Calculations on an O atom (neighbours Ga at 1.86 Å (which has 4 O), Zn at 1.95 Å (4 O), In at 2.04 Å (5 O); 2.72 Å from the defect) at interstitial H (charge -1; as H on metal; nearest metals Ga at 1.7 Å, Zn at 1.7 Å, Zn at 3.4 Å, In at 3.6 Å and Zn at 3.6 Å) in amorphous InGaZnO4 of low density (4.75 g/cm³) with HSE06 ΔSCF on r²SCAN geometries (remark: not checked against measurements; a learned potential made the glass; usually not the lowest form at this charge; without the cell's charged background, about 0.2 eV higher per unit of positive charge) yield an O 1s core-level shift (CLS) from the mean O binding energy in the pristine film of -0.70 eV.